First-principles data

Within r2SCAN meta-GGA, AsCaGeRu2 (space group I4mm, No. 107) (keeping the SrRu2GeAs lattice) is found to have a ρλ along the c-axis of 13.52 10⁻¹⁶ Ω m².
Within r2SCAN meta-GGA, AgCa3 (space group P-6m2, No. 187) is found to have a ρλ along the c-axis of 15.96 10⁻¹⁶ Ω m².